Simulation summary

## Hf2LuCsO6 [Immm, No. 71], gap: HSE06, wavelength: 589, thickness: 500
an independent-particle absorption spectrum (r2SCAN+rVV10, shifted to HSE06's gap) results
ν_d: 52.1

## Na2ZrWN4 [I-4], gap: HSE06, wavelength: 589, thickness: 500
an independent-particle absorption spectrum (r2SCAN, shifted to HSE06's gap) results
ν_d: 13.7

## zinc blende magnesium selenide, gap: G0W0, wavelength: 589, thickness: 500
an independent-particle absorption spectrum (r2SCAN+rVV10, shifted to G0W0's gap) results
ν_d: 26.4

## cubic perovskite cesium calcium hydride, gap: G0W0, wavelength: 589, thickness: 500
an independent-particle absorption spectrum (r2SCAN, shifted to G0W0's gap) results
ν_d: 38.4

## KRbP2O6 [C2, No. 5], gap: HSE06, wavelength: 589, thickness: 500
an independent-particle absorption spectrum (r2SCAN, shifted to HSE06's gap) results
ν_d: 81.8

## NaMnF3 [Fddd], gap: HSE06, wavelength: 589, thickness: 500
an independent-particle absorption spectrum (r2SCAN+U, shifted to HSE06's gap) results
ν_d: 74.4

## AlBiO3 [Cm, No. 8], gap: HSE06, wavelength: 589, thickness: 500
an independent-particle absorption spectrum (r2SCAN, shifted to HSE06's gap) results
ν_d: 22.5

## cubic BaF2 [Fm-3m], gap: HSE06, wavelength: 220, thickness: 500
an independent-particle absorption spectrum (r2SCAN, shifted to HSE06's gap) results
ν_d: 91.1

## LiKSi2O5 [P21, No. 4], gap: HSE06, wavelength: 589, thickness: 500
an independent-particle absorption spectrum (r2SCAN, shifted to HSE06's gap) results
ν_d: 77.8

## BiLuO3 [Pnma, No. 62], gap: HSE06, wavelength: 589, thickness: 500
an independent-particle absorption spectrum (r2SCAN, shifted to HSE06's gap) results
ν_d: 22.2

## ScHoS3 [R32, No. 155], gap: HSE06, wavelength: 589, thickness: 500
an independent-particle absorption spectrum (PBE, shifted to HSE06's gap) results
ν_d: 9.1

## LiMnF4 [P21/c], gap: HSE06, wavelength: 589, thickness: 500
an independent-particle absorption spectrum (r2SCAN+U, shifted to HSE06's gap) results
ν_d: 27.8